Computed values

Compound  Space group  System  Method  Energy relative to the unstrained structure [meV/atom]  Mean biaxial stress (tension positive) [GPa]
ZnInAsSe  R3m  +1% biaxial strain in the (0001) plane, other dimensions held  PBEsol+D3  2.322  1.402